DFT results

Pt3SSe5 (R3, no. 146), -3% biaxial strain in the (0001) plane by GGA-PBE (remark: doubtful) → D(E) averaged from about 0.2 eV below to about 0.2 eV above EF 0.158 states/eV per atom
ordered Sn0.5Ge0.5O2 (Cmmm, no. 65), +1% biaxial strain in the (001) plane by HSE03 → theoretical bandgap energy 2.50 eV
AlCu (P-1, no. 2), -1% uniaxial strain along [001] by r²SCAN → lattice parameter a 4.064 Å, unit cell dimension b 6.326 Å, cell parameter along the c axis 6.269 Å, ρ 5.524 g/cm^3, average distance from each atom to its closest neighbor 2.439 Å, shortest Al–neighbor distance in the first coordination shell 2.376 Å; vs lab value: unstrained AlCu (body-centered orthorhombic): density = 5.13 g/cm³
Ti2TaVSi4 (Pmmm), +0.75% uniaxial strain along [010] by r²SCAN → volume per atom 14.4 Å³/atom